First-principles data

* diffusion of Ti along the Σ11 (113)[1-10] symmetric tilt GB in fcc Rh: DFT (r2SCAN) (remark: this method missed its lab check) Ti_Rh–V_Rh pair migration barrier along [1-10] 0.88 eV, Ti_Rh–V_Rh pair migration barrier along [33-2] 1.81 eV